At the PBE level, orthorhombic Co3SmCaAs2 (#51) shows an E_f of -0.53 eV per atom. At the WC level, hexagonal GaP (#194) (remark: doubtful: it includes the strain energy of another functional's geometry) shows an E_f of -0.02 eV per atom. When GaP (sphalerite, F-43m) is measured, the formation enthalpy is -24.4 kcal/mol (298 K, dissociation pressure).